First-principles data

crystal	space group	method	remark	ΔE_mix vs. P21/c HgCN2 and P21/c HgCP2 [meV atom⁻¹]
HgCPN	P21/m	r2SCAN+rVV10	doubtful: the cell and its end members may not have kept one structure	-210.3
Hg2C2P3N	P21	hybrid DFT (HSE06)	doubtful: it includes the strain energy of another functional's geometry	-116.4